DFT results

Crystal; Space group; Case; Functional; Remark; Result
alpha-Al2O3; R-3c; C on O's site next to C on O's site, charge -1, spin 1/2, about C1 symmetry, nucleus: O with 4 Al at 1.83 to 2.10 Å, 3.56 Å from the atom with the most spin; hybrid DFT (HSE06); -; "isotropic ¹⁷O hyperfine constant A_iso -10.1 MHz; anisotropic ¹⁷O hyperfine coupling constant b (A∥ = a + 2b) -1.90 MHz; spin-up minus spin-down electron count in the atom's Voronoi cell 0.013 electrons; integrated s spin density inside the atomic PAW sphere 0.001 electrons; p-projected spin magnetization within the atom's PAW sphere 0.008 electrons"
monoclinic hafnium oxide; -; defect pair of copper at an interstitial site and sulfur replacing oxygen, charge +2, spin 1/2, on the O site with 3 Hf at a mean 2.08 Å, about C1 symmetry, nucleus: O with 1 Cu at 1.93 Å and 3 Hf at 2.12 to 2.26 Å, 1.93 Å from the atom with the most spin; hybrid DFT (HSE06); -; "isotropic ¹⁷O hyperfine constant A_iso -38.5 MHz; anisotropic ¹⁷O hyperfine coupling constant b (A∥ = a + 2b) -14.6 MHz; ¹⁷O quadrupolar coupling constant C_Q -3.63 MHz; electric field gradient asymmetry parameter 0.82; spin-up minus spin-down electron count in the atom's Voronoi cell 0.081 electrons; integrated s spin density inside the atomic PAW sphere 0.005 electrons"
HfZrO4; Pc; Sc on Hf's site next to Ta on Hf's site, polar orthorhombic phase, Hf and Zr in alternate (001) planes, charge +1, spin 1/2, about C1 symmetry, nucleus: O with 2 Zr at 2.04 to 2.15 Å and 1 Hf at 2.15 Å, 2.76 Å from the atom with the most spin; DD-PBE0 on HSE06 geometries; -; "isotropic ¹⁷O hyperfine constant A_iso -4.84 MHz; anisotropic ¹⁷O hyperfine coupling constant b (A∥ = a + 2b) -4.64 MHz; ¹⁷O quadrupolar coupling constant C_Q 2.14 MHz; spin-up minus spin-down electron count in the atom's Voronoi cell 0.025 electrons"
monoclinic ZrO2; P21/c; Hf on Zr's site next to interstitial O, charge +1, spin 1/2, about C1 symmetry, nucleus: O with 1 Hf at 2.05 Å, 2 Zr at 2.09 to 2.15 Å and 1 O at 2.32 Å, 2.32 Å from the atom with the most spin; hybrid DFT (HSE06); this charge is never the stable one; "isotropic ¹⁷O hyperfine constant A_iso -20.8 MHz; anisotropic ¹⁷O hyperfine coupling constant b (A∥ = a + 2b) -16.0 MHz; ¹⁷O quadrupolar coupling constant C_Q 1.10 MHz; electric field gradient asymmetry parameter 0.18; spin-up minus spin-down electron count in the atom's Voronoi cell 0.092 electrons; integrated s spin density inside the atomic PAW sphere 0.003 electrons"
MgO; Fm-3m; N on O's site next to a vacancy of Mg, charge +1, spin 1, about Cs symmetry, nucleus: O with 5 Mg at 1.98 to 2.07 Å, 2.54 Å from the atom with the most spin, mean of 2 alike; PBEsol on HSE06 geometries; -; "isotropic ¹⁷O hyperfine constant A_iso -8.05 MHz; anisotropic ¹⁷O hyperfine coupling constant b (A∥ = a + 2b) -6.08 MHz; ¹⁷O quadrupolar coupling constant C_Q 0.91 MHz; spin-up minus spin-down electron count in the atom's Voronoi cell 0.075 electrons"
β-gallium oxide; C2/m; defect pair of lithium replacing gallium and indium replacing gallium, charge -1, spin 1/2, on the Ga site with 4 O at a mean 1.84 Å and the Ga site with 6 O at a mean 2.00 Å, about C1 symmetry, nucleus: O with 1 Ga at 1.98 Å, 1 Li at 2.00 Å and 1 In at 2.17 Å, with the most spin; DD-PBE0 on HSE06 geometries; -; "isotropic ¹⁷O hyperfine constant A_iso -46.4 MHz; anisotropic ¹⁷O hyperfine coupling constant b (A∥ = a + 2b) -133 MHz; ¹⁷O quadrupolar coupling constant C_Q -14.6 MHz; spin-up minus spin-down electron count in the atom's Voronoi cell 0.908 electrons"
HfSiO4; I41/amd; Al on Si's site next to a vacancy of O, charge 0, spin 1/2, about Cs symmetry, nucleus: O with 1 Al at 1.72 Å and 2 Hf at 2.11 to 2.13 Å, 1.72 Å from the atom with the most spin; PBEsol on HSE06 geometries; -; "isotropic ¹⁷O hyperfine constant A_iso -31.5 MHz; anisotropic ¹⁷O hyperfine coupling constant b (A∥ = a + 2b) -8.10 MHz; spin-up minus spin-down electron count in the atom's Voronoi cell 0.056 electrons"